| Formula | Method | Remark | Result |
|---|---|---|---|
| β-Ga2O3/β-AlGaO3 heterostructure, pseudomorphic on β-Ga2O3(001) | a dielectric-dependent hybrid with spin–orbit coupling | this method failed a lab check: barrier for holes | hole barrier from the first layer into the second 0.140 eV |
| GaSe(0001) (P6_3/mmc)/trigonal SrGeTeO6(0001) | r2SCAN+rVV10 with HSE06 band edges | - | valence offset (film less substrate) 0.648 eV; conduction offset (film less substrate) -2.80 eV |